First-principles data

At the ωB97M-V//ωB97X-D3(BJ) level, the reaction SiH$_{2}$(PH$_{3}$)(g) → SiH$_{2}$(g) + PH$_{3}$(g) (remark: not checked against measurements) shows a BDE at 0 K of 0.92 eV.
At the binary-encounter-Bethe (BEB) theory on Hartree-Fock orbitals with an ωB97M-V threshold level, gaseous SiHFClBr (name: bromochlorofluorosilane) (remark: not checked against measurements) shows a Maxwellian-averaged ionization rate coefficient at an electron temperature of 2 eV of 1.4e-16 m³/s, a Maxwellian-averaged ionization rate coefficient at an electron temperature of 3 eV of 1.5e-15 m³/s, a Maxwellian-averaged ionization rate coefficient at an electron temperature of 5 eV of 1.2e-14 m³/s and a Maxwellian-averaged ionization rate coefficient at an electron temperature of 10 eV of 6.6e-14 m³/s.